First-principles data

r2SCAN run on substitutional Cl on Ru sites at the RuAl(110)/3C-SiC(111) interface (Si-terminated SiC), areal solute density 1/1.64 nm⁻², commensurate 13:20 surface cells, θ = 16.1°, ε(SiC) = 0.8%, -1.3% (remark: this method missed its lab check; an idealized interface, with no sites tried inside the SiC; the host has moments that may be an artifact; includes a transfer of charge that parted faces wouldn't have) finished: Rice-Wang change in cleavage work per impurity atom (negative when embrittling), impurity left on the SiC side of the cleaved interface = -3.56 eV, ΔW_sep (solute on the SiC fracture surface) = -0.35 J/m^2
rev-vdW-DF2 run on NEt3 adsorbed on bare Mo(110), associative (non-dissociative) adsorption at 0.89 nm⁻² finished: length of the shortest adsorbate-to-surface N-Mo bond = 2.51 angstrom
r2SCAN+rVV10//rev-vdW-DF2 run on Ti(NH₃)Cl₂(a) → Ti(NH₂)Cl₂(a) + H(a) on TiN(100)-N/Ti (remark: the same calculation in rev-vdW-DF2 missed its lab check) finished: E_TS − E_IS, with the adsorbed reactant as initial state = 0.69 eV
scalar-relativistic LDA run on single gas-phase pair of neutral Ga and Lu atoms, lowest potential curve found, separated-atom asymptote set to zero (remark: not checked against measurements) finished: interatomic potential energy U(r) at r = 0.8 Å = 434.7 eV, interatomic potential energy U(r) at r = 0.9 Å = 261.7 eV, interatomic potential energy U(r) at r = 1 Å = 162.4 eV, interatomic potential energy U(r) at r = 1.1 Å = 102.5 eV, interatomic potential energy U(r) at r = 1.2 Å = 65.31 eV, interatomic potential energy U(r) at r = 1.3 Å = 41.99 eV
CCSD(T)//ωB97X-D3(BJ) run on gas-phase negative ion formation via e⁻ + MoO₂(OH)₂ → MoO(OH)₂ + O⁻ (remark: not checked against measurements; some of this molecule's thresholds have a large triples correction; a ground state's spin is unsure) finished: thermodynamic energy threshold E_thr at 0 K = 5.24 eV
r2SCAN + T-matrix and Boltzmann transport run on cubic carbon (C) (space group Fd3̄m), Liᵢ, q = +1, defect density 1×10²⁰ cm⁻³, without phonon-carrier scattering (remark: this method missed its lab check on dopants that give free carriers) finished: phonon thermal conductivity at 200 K = 2960 W/m·K, phonon thermal conductivity at 400 K = 892 W/m·K, phonon thermal conductivity at 600 K = 619 W/m·K
transition-state theory on HSE06-D3(BJ)//r2SCAN+rVV10 run on amorphous Ta2O5 with 4.7 OH per nm², reaction [C2H5O]* + Ru(tmm)(CO)3 → [C2H5O]Ru(tmm)(CO)2* + CO (Ru(tmm)(CO)3 = tricarbonyl(trimethylenemethane)ruthenium) at a full inhibitor layer of ethanol (bound by EtOH + OH* → C2H5O* + H2O; 4.7 per nm²), less one molecule per cell,, 1.27 nm² cell, gas at 10 Pa (remark: not checked against measurements; an unconfirmed saddle; one patch of a glass that a learned potential made; the slab has a lower form; with estimated vibrations) finished: decadic logarithm of the rate coefficient in s⁻¹ for reaction out of the adsorbed state at 250 °C = -6.1
scalar-relativistic r2SCAN run on single gas-phase pair of neutral Ne and Zr atoms, lowest-lying state found, unrestricted orbitals finished: expectation value of S² at a separation of 1.1 Å = 1.01, expectation value of S² at a separation of 1.2 Å = 1.01, expectation value of S² at a separation of 1.3 Å = 1.01, expectation value of S² at a separation of 1.4 Å = 1.01, expectation value of S² at a separation of 1.5 Å = 1.01, expectation value of S² at a separation of 1.6 Å = 2.47